First-principles data

neutral K atom interacting with a neutral Pb atom in vacuum, b = 0 trajectory on the lowest electronic state found, as a function of relative translational energy by scalar-relativistic Hartree-Fock (remark: not checked against measurements) => closest-approach distance at 300 eV 0.894 angstrom, closest-approach distance at 1000 eV 0.642 angstrom, closest-approach distance at 3000 eV 0.4492 angstrom
EtCOOH adsorbed on amorphous SiO2 with 4.1 Si-CH3 per nm², non-dissociative adsorption, θ = 0.69 nm⁻² by RPBE-D3//r2SCAN+rVV10 (remark: not checked against measurements; one small patch, and a learned potential made the glass; at best metastable, as a reacted form is lower in r2SCAN+rVV10) => E_slab+ads − E_slab − E_ads,free -0.50 eV
surface step Si3H8* + Cl* ⟶ SiH3SiH2SiH2* + HCl* on NbSi2(10-12) terminated by Si by optB88-vdW//rev-vdW-DF2 (remark: not checked against measurements) => ΔEr (each adsorbed species calculated separately) 0.71 eV
Si(111):H (one H per top-layer Si), reaction Si-H* + AlMe3 → Si-AlMe2* + CH4 (ligand exchange on a hydrogen-ended surface), 1.15 nm² surface cell by HSE06-D3(BJ)//r2SCAN+rVV10 with a ωB97M-V cluster correction (remark: not checked against measurements) => adsorption energy prior to reaction (negative values indicate binding) -0.49 eV, ΔE from infinitely separated reactants to infinitely separated products -0.67 eV, net energy change for adsorption plus surface reaction, starting from separated reactants and excluding product desorption -0.85 eV, desorption energy E_des of the gaseous product 0.19 eV